DFT results

| Crystal | System | Functional | Remark | Initial-state oxygen 1s core-electron binding energy minus its mean value in the film without defects [eV] | Initial-state chemical shift of the O 1s XPS binding energy from the same atom's defect-free value [eV] |
|---|---|---|---|---|---|
| a-GaZnO (Ga:Zn = 2:1) | O atom (bonded to 2 Ga; 1.44 Å from the defect) at interstitial H (charge +1; as a hydroxyl; nearest metals Ga at 2.2 Å, Ga at 2.4 Å, Ga at 2.6 Å, Ga at 3.1 Å and Zn at 3.3 Å) | r2SCAN meta-GGA | not checked against measurements; a learned potential made the glass; without the cell's charged background, about 0.2 eV higher per unit of positive charge; with the core hole its sign may differ | -0.32 | 0.46 |
| a-InZnO (In:Zn = 1:3) | O atom (bonded to 5 Zn; 2.96 Å from the defect) at interstitial H (charge -1; as H on metal; nearest metals Zn at 1.5 Å, Zn at 1.8 Å, Zn at 2.1 Å, Zn at 2.7 Å and Zn at 3.1 Å) | r2SCAN meta-GGA | not checked against measurements; a learned potential made the glass; usually not the lowest form at this charge; without the cell's charged background, about 0.2 eV higher per unit of positive charge; with the core hole its sign may differ | -0.02 | 0.04 |
| amorphous InGaZnO_x (In/Ga/Zn molar ratio 3/1/1) | O atom (bonded to 3 In and 1 Zn; 3.13 Å from the defect) at an O vacancy (charge 0; the missing O was bonded to 2 In and 1 Ga; nearest metals In at 1.4 Å, Ga at 1.8 Å, In at 2.9 Å, In at 3.3 Å and Zn at 3.5 Å) | r2SCAN meta-GGA | not checked against measurements; a learned potential made the glass; includes a lasting rearrangement of the glass; with the core hole its sign may differ | 0.22 | 0.27 |
| a-InGaO (In:Ga = 2:1) | O atom (bonded to 2 In and 1 Ga; 2.80 Å from the defect) at an O vacancy holding two H (charge 0; as two H on metals; the missing O was bonded to 2 In and 1 Ga; nearest metals Ga at 1.9 Å, In at 2.0 Å, In at 2.1 Å, In at 3.4 Å and In at 3.8 Å) | r2SCAN meta-GGA | not checked against measurements; a learned potential made the glass; the structure isn't a minimum in HSE06; includes a lasting rearrangement of the glass; with the core hole its sign may differ | -0.36 | -0.10 |
| a-InZnO (In:Zn = 1:5) | O atom (bonded to 1 In and 3 Zn; to 1 In and 2 Zn without the defect; 3.12 Å from the defect) at an O vacancy (charge 0; the missing O was bonded to 1 In and 3 Zn; nearest metals Zn at 1.7 Å, In at 1.8 Å, Zn at 2.1 Å, Zn at 2.2 Å and Zn at 3.2 Å) | r2SCAN meta-GGA | not checked against measurements; a learned potential made the glass; includes a lasting rearrangement of the glass; with the core hole its sign may differ | -0.14 | 0.06 |
| a-GaZnO (Ga:Zn = 1:2) | O atom (bonded to 1 Ga and 2 Zn; 3.22 Å from the defect) at an O vacancy holding one H (charge +1; as H on metal; the missing O was bonded to 1 Ga and 3 Zn; nearest metals Zn at 1.8 Å, Zn at 1.9 Å, Zn at 2.8 Å, Ga at 3.0 Å and Zn at 3.2 Å) | r2SCAN meta-GGA | not checked against measurements; a learned potential made the glass; includes a lasting rearrangement of the glass; without the cell's charged background, about 0.2 eV higher per unit of positive charge; with the core hole its sign may differ | -0.23 | 0.06 |
| amorphous In-Zn oxide (In:Zn = 1:2) | O atom (bonded to 3 In and 1 Zn; 3.25 Å from the defect) at interstitial H (charge +1; as a hydroxyl; nearest metals Zn at 2.4 Å, Zn at 2.4 Å, Zn at 2.5 Å, Zn at 2.6 Å and In at 2.8 Å) | r2SCAN meta-GGA | not checked against measurements; a learned potential made the glass; without the cell's charged background, about 0.2 eV higher per unit of positive charge; with the core hole its sign may differ | -0.01 | 0.06 |
| InGaZnO4 (amorphous, quench rate = 3 K/ps) | O atom (bonded to 1 In, 1 Ga and 2 Zn; 2.73 Å from the defect) at an O vacancy (charge +2; the missing O was bonded to 2 In and 1 Ga; nearest metals In at 2.0 Å, Ga at 2.1 Å, Ga at 2.5 Å, In at 2.7 Å and Ga at 3.3 Å) | r2SCAN meta-GGA | not checked against measurements; a learned potential made the glass; without the cell's charged background, about 0.2 eV higher per unit of positive charge; with the core hole its sign may differ | 0.08 | 0.19 |